First-principles data

formula, space group, functional, result
TaW7, Im-3m, DFT-r2SCAN, D_calc 18.94 g/cm3; energy relative to the most stable decomposition products 2 meV/atom; cohesive energy 8.02 eV per atom; DOS at the Fermi level 0.36 per eV per atom
Sc2Ni2In, Cmmm, DFT-r2SCAN, shear modulus 40 GPa; elastic modulus (E) 105 GPa
MgHf4N5, I4/m, DFT-PBEsol, E_f -1.78 eV per atom
Hf3O (20-25), R-3c, DFT-r2SCAN, work function Φ 3.36 eV
Sc2BiSe, R-3m, r²SCAN+rVV10, crystal elongation from the Wulff construction 1.02; particle flatness (Wulff model) 1; percentage of total facet area from the dominant form in the equilibrium morphology 100 %; mean surface energy of the equilibrium morphology 0.62 J/m^2; ΔEf (5 nm particle) -1.182 eV per atom; sphericity of the Wulff shape 0.81
Sc31RhAg32, Im-3m, DFT-r2SCAN, average volume per atom 19.7 A^3/atom
Cu4ZrS4, I-42m, DFT-HSE06, minimum site-exchange energy of two unlike atoms 1.75 eV
Ti6Rh7Ga16, Fm-3m, DFT-r2SCAN, D_calc 8.02 g/cm3; energy relative to the most stable decomposition products 64 meV/atom; cohesive energy 4.45 eV per atom; DOS at the Fermi level 0.48 per eV per atom